Compound; Symmetry; System; Theory; Remark; E_f [eV]
Zr2S3; No. 12; point defect V_Zr^{0} (site 3 of 3), 30-atom host supercell, S-rich regime; TM; doubtful: it includes the strain energy of another functional's geometry; -1.34